Q: What does transition-state theory on ωB97M-V//r2SCAN+rVV10 give for the etch step (*O)SiF3 + HF(g) → *OH + SiF4(g) (HF breaking the last Si-O back bond; once the site has reacted with 2 HF) on amorphous SiO2 with 4.1 OH per nm² (at a site where one Si atom starts bonded to F at 1.57, F at 1.57, F at 1.57, O at 1.59 Å, 1.45 nm² cell) (remark: r2SCAN+rVV10 missed its lab check on barriers; one patch of a glass that a learned potential made; one site of one small amorphous model; the surface is metastable, as it has a lower form)?
A: The log10 of the reaction rate per free site (s⁻¹) from the gas at 1 Torr and 250 °C is -4.6, the log10 of the reaction rate per free site (s⁻¹) from the gas at 1 Torr and 600 °C is -1.8, the base-10 logarithm of the forward rate constant in s⁻¹ at 25 °C, with the adsorbed state as the initial state is -10.7, the base-10 logarithm of the forward rate constant in s⁻¹ at 250 °C, with the adsorbed state as the initial state is -0.8 and the base-10 logarithm of the forward rate constant in s⁻¹ at 600 °C, with the adsorbed state as the initial state is 4.4.

Q: What does transition-state theory on rev-vdW-DF2//r2SCAN+rVV10 give for the etch step (*Si)2(*SiH)Si(OH) + H2O(g) → (*Si)2Si(OH)2 + *SiH2 (H2O breaking the Si-Si dimer bond) on Si(100)-(2×1):H with one H on each dimer atom (simulation cell with a 1.18 nm² cross-section parallel to the surface) (remark: r2SCAN+rVV10 missed its lab check on barriers)?
A: The log10 of the reaction rate per free site (s⁻¹) from the gas at 1 Torr and 25 °C is -13.1, the log10 of the reaction rate per free site (s⁻¹) from the gas at 1 Torr and 250 °C is -6.5, the log10 of the reaction rate per free site (s⁻¹) from the gas at 1 Torr and 600 °C is -2.9, the base-10 logarithm of the forward rate constant in s⁻¹ at 25 °C, with the adsorbed state as the initial state is -9.1, the base-10 logarithm of the forward rate constant in s⁻¹ at 250 °C, with the adsorbed state as the initial state is -0.1 and the base-10 logarithm of the forward rate constant in s⁻¹ at 600 °C, with the adsorbed state as the initial state is 4.7.

Q: What does transition-state theory on HSE06-D3(BJ)//r2SCAN+rVV10 give for the reaction GeH3SiH3(g) + H* → GeH3* + SiH4(g) (exchange with a surface group; the molecule's Ge atom gives one of its own H atoms to the leaving group, and takes the surface's) at a surface Ge atom next to Ge on H-covered Si(001)-2×1 (2.36 nm² cell) (remark: not checked against measurements)?
A: The log10 of the reaction rate per free site (s⁻¹) from the gas phase at 1 Torr and 400 °C is -6.4, the log10 of the reaction rate per free site (s⁻¹) from the gas phase at 1 Torr and 600 °C is -4.2, the log10 of the reaction rate per free site (s⁻¹) from the gas phase at 1 Torr and 800 °C is -2.8, the log10 of the reaction rate per free site (s⁻¹) from the gas phase at 1 Torr and 1000 °C is -1.8, the log_10 k(400 °C) for barrier crossing by the adsorbed reactant (k in s⁻¹) is 1.1 and the log_10 k(600 °C) for barrier crossing by the adsorbed reactant (k in s⁻¹) is 4.0.